First-principles data

alpha-cristobalite SiO2 (101) surface carrying 4.9 × 10¹⁴ single silanols/cm², band of the Si-O stretch of OH bonded to Si (mixed with the bend of OH bonded to Si; motion of the slab's own bonds; the lower in wavenumber of 2 such; 2 modes per cell) at the reacting site after the step La-O-H* + HfCl4 → La-O-HfCl3* + HCl (earlier: LaCp3 binds at O-H and loses Cp as CpH, then H2O replaces the grafted group's Cp with OH, releasing CpH (twice)), 1.6 nm² cell
functional: r²SCAN+rVV10
remark: not checked against measurements; the product may have lower forms
out-of-plane IR intensity per cell: 210 km/mol

bare Si(100), with buckled dimers (p(2×2)), band of the antisymmetric N-C stretch of CH3 bonded to N (mixed with the rock of CH3 bonded to N; the 2nd highest in wavenumber of 3 such; one mode per cell) at the reacting site after the step HfCp(NMe2)3 → Hf(C5H5)(NMe2)2* + NMe2*, 1.2 nm² cell
functional: DFT-PBEsol
remark: not checked against measurements; the product may have lower forms; rough, from few k-points
IR band intensity per simulation cell (sum over both field directions parallel to the surface): 7.8 km/mol